Crystal  Space group  Case  Functional  Volume [Å^3/atom]
SrPd4O8  R-3m  -3% biaxial strain in the (0001) plane  BEEF-vdW  15
tetragonal lanthanum bismuth aluminum oxide La2BiAlO6  I4/m, no. 87  -  GGA-PBEsol  13